Calculated properties

- gaseous Al(tBu), name: (tert-butyl)aluminium: binary-encounter-Bethe (BEB) theory on G0W0 levels//ωB97X-D3(BJ) (remark: not checked against measurements) electron ionization (EI) cross-section peak energy 64 eV
- gaseous SiCl2(NH2), name: amidodichlorosilicon: binary-encounter-Bethe (BEB) theory on G0W0 levels//ωB97X-D3(BJ) (remark: not checked against measurements) electron ionization (EI) cross-section peak energy 68 eV
- gaseous AlClBr, name: bromochloroaluminium: binary-encounter-Bethe (BEB) theory on G0W0 levels//ωB97X-D3(BJ) (remark: not checked against measurements) electron ionization (EI) cross-section peak energy 60 eV
- gaseous SeCl(OSiMe3), name: chloro(trimethylsiloxo)selenium: binary-encounter-Bethe (BEB) theory on Hartree-Fock orbitals with an ωB97M-V threshold (remark: not checked against measurements) electron ionization (EI) cross-section peak energy 72 eV
- gaseous PBr2, name: phosphorus dibromide: binary-encounter-Bethe (BEB) theory on G0W0 levels//ωB97X-D3(BJ) (remark: not checked against measurements) electron ionization (EI) cross-section peak energy 59 eV
- gaseous SiH2(SMe), name: dihydrido(methanethiolato)silicon: binary-encounter-Bethe (BEB) theory on G0W0 levels//ωB97X-D3(BJ) (remark: not checked against measurements) electron ionization (EI) cross-section peak energy 60 eV
- gaseous GaHI2, name: hydridodiiodogallium: binary-encounter-Bethe (BEB) theory on G0W0 levels//ωB97X-D3(BJ) (remark: not checked against measurements) electron ionization (EI) cross-section peak energy 56 eV
- gaseous Ge(iPr)Cl3, name: trichloro(isopropyl)germane: binary-encounter-Bethe (BEB) theory on G0W0 levels//ωB97X-D3(BJ) (remark: not checked against measurements) electron ionization (EI) cross-section peak energy 70 eV
- gaseous SiMe2I2, name: diiododimethylsilane: binary-encounter-Bethe (BEB) theory on G0W0 levels//ωB97X-D3(BJ) (remark: not checked against measurements) electron ionization (EI) cross-section peak energy 58 eV
- gaseous PCl2(OEt), name: dichloro(ethoxy)phosphine: binary-encounter-Bethe (BEB) theory on G0W0 levels//ωB97X-D3(BJ) (remark: not checked against measurements) electron ionization (EI) cross-section peak energy 73 eV
- gaseous C2H2, name: acetylene: binary-encounter-Bethe (BEB) theory on G0W0 levels//ωB97X-D3(BJ) (remark: not checked against measurements) electron ionization (EI) cross-section peak energy 72 eV
- gaseous SiF2I, name: difluoroiodosilyl radical: binary-encounter-Bethe (BEB) theory on G0W0 levels//ωB97X-D3(BJ) (remark: not checked against measurements) electron ionization (EI) cross-section peak energy 72 eV
- gaseous GaH2(OEt), name: ethoxodihydridogallium: binary-encounter-Bethe (BEB) theory on G0W0 levels//ωB97X-D3(BJ) (remark: not checked against measurements) electron ionization (EI) cross-section peak energy 79 eV
- gaseous SbCl2(NEt2), name: dichloro(diethylamido)antimony: binary-encounter-Bethe (BEB) theory on Hartree-Fock orbitals with an ωB97M-V threshold (remark: not checked against measurements) electron ionization (EI) cross-section peak energy 72 eV
- gaseous SnOBr, name: bromooxotin: binary-encounter-Bethe (BEB) theory on G0W0 levels//ωB97X-D3(BJ) (remark: not checked against measurements) electron ionization (EI) cross-section peak energy 64 eV
- gaseous Mg(NHMe)(NEtMe), name: (ethylmethylamido)(methylamido)magnesium: binary-encounter-Bethe (BEB) theory on G0W0 levels//ωB97X-D3(BJ) (remark: not checked against measurements) electron ionization (EI) cross-section peak energy 70 eV
- gaseous SnMeCl, name: chloro(methyl)tin: binary-encounter-Bethe (BEB) theory on G0W0 levels//ωB97X-D3(BJ) (remark: not checked against measurements) electron ionization (EI) cross-section peak energy 60 eV
- gaseous Sr(O2CH)2, name: bis(formato)strontium: binary-encounter-Bethe (BEB) theory on G0W0 levels//ωB97X-D3(BJ) (remark: not checked against measurements) electron ionization (EI) cross-section peak energy 87 eV
- gaseous Sn(NHMe)(NEtMe), name: (ethylmethylamido)(methylamido)tin: binary-encounter-Bethe (BEB) theory on G0W0 levels//ωB97X-D3(BJ) (remark: not checked against measurements) electron ionization (EI) cross-section peak energy 68 eV
- gaseous SiF3(OtBu), name: (tert-butoxy)trifluorosilane: binary-encounter-Bethe (BEB) theory on G0W0 levels//ωB97X-D3(BJ) (remark: not checked against measurements) electron ionization (EI) cross-section peak energy 90 eV
- gaseous Sn(dmamp)2, name: bis(1-dimethylamino-2-methyl-2-propoxo)tin: binary-encounter-Bethe (BEB) theory on G0W0 levels//ωB97X-D3(BJ) (remark: not checked against measurements) electron ionization (EI) cross-section peak energy 73 eV
- gaseous BMeF2, name: difluoro(methyl)borane: binary-encounter-Bethe (BEB) theory on G0W0 levels//ωB97X-D3(BJ) (remark: not checked against measurements) electron ionization (EI) cross-section peak energy 98 eV
- gaseous SbMe2(NHMe), name: dimethyl(methylamido)antimony: binary-encounter-Bethe (BEB) theory on G0W0 levels//ωB97X-D3(BJ) (remark: not checked against measurements) electron ionization (EI) cross-section peak energy 67 eV
- gaseous [GaH3]2, name: gallium trihydride dimer: binary-encounter-Bethe (BEB) theory on G0W0 levels//ωB97X-D3(BJ) (remark: not checked against measurements) electron ionization (EI) cross-section peak energy 72 eV